Within DFT (LDA), the AlGaLa₂O₆(112̄0) surface in No. 148 (5.4 Å thick layer) is found to have a specific surface energy of 1.33 J m-2.
the Al₆Ni(112̄0) surface in No. 166 (5.6 Å thick layer) was studied in MACE-MPA-0 (machine-learned potential), where its specific surface energy equals 1.05 J m-2.
the PbCaF₄(010) surface in No. 11 (7.5 Å thick layer) was studied in PET-MAD-S 1.6 (machine-learned potential), where its specific surface energy equals 0.49 J m-2.
Within DFT (LDA), the AlIn₂As₃(010) surface in No. 44 (18.9 Å thick layer) (remark: doubtful: it includes the strain energy of another functional's geometry) is found to have a specific surface energy of 0.66 J m-2.
the Ni₂Ti₂GeSi(100) surface in No. 31 (7.3 Å thick layer) was studied in DFT-PBE (remark: doubtful: it includes the strain energy of another functional's geometry), where its specific surface energy equals 2.42 J m-2.
Within DFT-PBE, the Cu₂SrSb₂(100) surface in No. 129 (9.2 Å thick layer) is found to have a specific surface energy of 0.58 J m-2.
Within MACE-MPA-0 (machine-learned potential), the strontium sulfite(010) surface in No. 11 (10.5 Å thick layer) is found to have a specific surface energy of 0.51 J m-2.
the ordered Sn₀.₅Si₀.₅O₂(100) surface in No. 113 (11.3 Å thick layer) was studied in PBE+D3 (remark: doubtful: it includes the strain energy of another functional's geometry), where its specific surface energy equals 1.07 J m-2.
The (100) surface of Ni2MnGa in I4/mmm (5.6 Å film) was studied in MACE-MPA-0 (machine-learned potential), where its specific surface energy equals 1.76 J m-2.
Within PBE+D3(BJ), the Al₂NP(112̄0) surface in No. 156 (8.7 Å thick layer) (remark: doubtful: it includes the strain energy of another functional's geometry) is found to have a specific surface energy of 0.62 J m-2.
Within PET-OMAD-S (machine-learned potential), the (010) surface of Ga3AlP2As2 in Cm (5.9 Å film) is found to have a specific surface energy of 0.80 J m-2.
Within DFT (LDA), the Heusler FeCo₂Ge(110) surface (6.0 Å thick layer) (remark: doubtful: it includes the strain energy of another functional's geometry) is found to have a specific surface energy of 2.24 J m-2.
The (100) surface of WGeSi in I4mm (4.9 Å film) was studied in DFT-PBEsol, where its specific surface energy equals 2.42 J m-2.
The (001) surface of NaBiSe2 in Fd-3m (15.1 Å film) was studied in DFT (LDA) (remark: doubtful: it includes the strain energy of another functional's geometry), where its specific surface energy equals 0.39 J m-2.
Within PET-MAD-S 1.6 (machine-learned potential), the (100) surface of VTiGe2 in Immm (7.1 Å film) is found to have a specific surface energy of 1.66 J m-2.
the SnGe₂SSe₂(112̄0) surface in No. 156 (5.9 Å thick layer) was studied in r2SCAN+rVV10 (remark: doubtful: it includes the strain energy of another functional's geometry), where its specific surface energy equals 0.47 J m-2.